DFT results

CH$_3$(ads) on CO-precovered Ir(111) with a CO areal density of 3.9 × 10^14 cm⁻², supercell area of 1.03 nm² / rev-vdW-DF2 / net QTAIM charge on the adsorbate -0.10 e / work function change upon adsorption, ΔΦ -0.12 eV / harmonic ν$_{max}$ of the adsorbate 3028 cm^-1